r2SCAN + spin-orbit coupling predicts that C12H30N4O4 in P-1 has a valence spin splitting of 0.00 meV, a valence spin splitting coefficient α of 0.00 eV Å, a conduction spin splitting of 0.00 meV and a conduction spin splitting coefficient α of 0.00 eV Å.